Compound	Symmetry	Theory	Result	measured
Lu7TiPt16Cu8	#123	r²SCAN	ρ_calc 16.04 g/cm3; energy relative to competing phases 23 meV per atom; cohesive energy Ec 5.80 eV per atom; DOS at the Fermi level 0.21 per eV per atom	-
SrCaHf2O6	R-3	r²SCAN	ρ_calc 6.83 g/cm3; energy relative to competing phases 60 meV per atom; cohesive energy Ec 6.96 eV per atom	-
KScTe2	#166	r²SCAN	ρ_calc 4.32 g/cm3; energy relative to competing phases -70 meV per atom; cohesive energy Ec 3.84 eV per atom	-
RhTi3Se6	R-3	r²SCAN	ρ_calc 6.03 g/cm3; energy relative to competing phases 11 meV per atom; cohesive energy Ec 4.63 eV per atom; DOS at the Fermi level 0.58 per eV per atom	-
La4YAu2Bi	I4/mcm	r2SCAN+rVV10	ρ_calc 8.60 g/cm3; energy relative to competing phases 19 meV per atom; cohesive energy Ec 4.72 eV per atom; DOS at the Fermi level 0.61 per eV per atom	-
Al5Si	#65	r²SCAN	ρ_calc 2.91 g/cm3; energy relative to competing phases 96 meV per atom; cohesive energy Ec 3.68 eV per atom; DOS at the Fermi level 0.36 per eV per atom	-
Zr8Ga3Ge11BiTe	#38	r²SCAN	ρ_calc 7.30 g/cm3; energy relative to competing phases 17 meV per atom; cohesive energy Ec 4.87 eV per atom; DOS at the Fermi level 0.29 per eV per atom	-
Hf20Nb6N27	#225	r²SCAN	ρ_calc 12.21 g/cm3; energy relative to competing phases 43 meV per atom; cohesive energy Ec 7.35 eV per atom; DOS at the Fermi level 0.30 per eV per atom	-
AlAs	P42/mnm	r²SCAN	ρ_calc 3.53 g/cm3; energy relative to competing phases 73 meV per atom; cohesive energy Ec 3.78 eV per atom	AlAs (cubic, F-43m): density = 3.76 g/cm³ (300 K); AlAs (zincblende, F-43m): cohesive energy = 774 kJ/mol (298 K, atomization enthalpy from thermochemical data)
Sc3Cu11	#71	r²SCAN	ρ_calc 6.99 g/cm3; energy relative to competing phases 76 meV per atom; cohesive energy Ec 4.05 eV per atom; DOS at the Fermi level 0.51 per eV per atom	-
RaAg2SnS4	#152	r²SCAN	ρ_calc 5.34 g/cm3; energy relative to competing phases 5 meV per atom; cohesive energy Ec 3.67 eV per atom	-
Re2B	#70	LDA	ρ_calc 18.88 g/cm3; energy relative to competing phases 72 meV per atom; DOS at the Fermi level 0.40 per eV per atom	-
Ra2N	R-3m	r2SCAN+rVV10	ρ_calc 6.78 g/cm3; energy relative to competing phases -53 meV per atom; cohesive energy Ec 3.14 eV per atom; DOS at the Fermi level 0.55 per eV per atom	-
In3Te4	#166	r2SCAN+rVV10	ρ_calc 6.55 g/cm3; energy relative to competing phases 23 meV per atom; cohesive energy Ec 2.97 eV per atom; DOS at the Fermi level 0.18 per eV per atom	-
Mo2Sb2O11	#2	r²SCAN	ρ_calc 5.64 g/cm3; energy relative to competing phases 26 meV per atom; cohesive energy Ec 4.91 eV per atom	-
K2WO(O2)F4	Cmc21	r2SCAN+rVV10	ρ_calc 4.19 g/cm3; energy relative to competing phases 58 meV per atom; cohesive energy Ec 4.77 eV per atom	-